Calculations on the reaction [C5HF6O2]* + HfCl4 → Cl* + [C5HF6O2]HfCl3* at a full inhibitor layer of hexafluoroacetylacetone (enol) (bound by Hhfac + OH* → C5HO2F6* + H2O; 2.5 per nm²), less one molecule per cell, on amorphous HfO2 with 6.7 OH/nm² (1.19 nm² cell, gas at 10 Pa) with transition-state theory on HSE06-D3(BJ)//r2SCAN+rVV10 (remark: not checked against measurements; a lower path may exist; from a constrained structure, not a true saddle; in the adsorbed product the ligand only bridges to the surface; one patch of a glass that a learned potential made; the product can fall back, so it assumes a further step that takes 1 s; the reference layer relaxed to a lower form; the top may be a constrained point on the way into the layer; the top of the way in, as none of the reaction's own was located; with estimated vibrations) yield a log10 of the net rate per site in s⁻¹ at 150 °C, for this reaction in the absence of competing ones of -4.2, a log10 of the net rate per site in s⁻¹ at 250 °C, for this reaction in the absence of competing ones of -3.5 and a log10 of the net rate per site in s⁻¹ at 350 °C, for this reaction in the absence of competing ones of -3.2.